According to transition-state theory on r2SCAN+rVV10, the reaction [C2H3O2]* + Hf(MeCp)2Me2 → Me* + [C2H3O2]Hf(MeCp)2Me (Hf(MeCp)2Me2 = dimethylbis(methylcyclopentadienyl)hafnium) at a full inhibitor layer of acetic acid (bound by AcOH + NH2* → C2H3O2* + NH3; 4.3 per nm²) on a-Si3N4 with an areal density of 4.3 per nm² for NH2 and 4.3 per nm² for NH (1.16 nm² cell, gas at 10 Pa) (remark: not checked against measurements; its edge-sharing tetrahedra may be unusually reactive; one patch of a glass that a learned potential made; the slab has a lower form; with estimated vibrations) has an Arrhenius activation energy of the gaseous product's desorption step, 250 °C of 0.87 eV, a log₁₀ of the Arrhenius prefactor for desorption of the gaseous reaction product, in s⁻¹, at 250 °C of 20.0 and a log10[k_des(product) (s⁻¹)] at 250 °C of 11.6. According to transition-state theory on optB88-vdW//r2SCAN+rVV10, the reaction [C2H2N3]* + HfCl4 → Cl* + [C2H2N3]HfCl3 at a full inhibitor layer of 1,2,4-triazole (bound by triazole + OH* → C2H2N3* + H2O; 3.4 per nm²) on a-SiO2 slab with 4.1 surface OH per nm² (1.45 nm² cell, gas at 10 Pa) (remark: not checked against measurements; one patch of a glass that a learned potential made; the slab has a lower form; with estimated vibrations) has an Arrhenius activation energy of the gaseous product's desorption step, 250 °C of 1.10 eV and a log10[k_des(product) (s⁻¹)] at 250 °C of 8.5.